Zn(Me-amd) adsorbed on Ru(0001), Me-amd: N,N'-dimethylacetamidinate; RPBE//rev-vdW-DF2 (remark: the same calculation in rev-vdW-DF2 missed its lab check; some starts fell apart, so it may be short-lived); E_f (vs. Zn(s), CH₄(g), NH₃(g), H₂(g)): 4.82 eV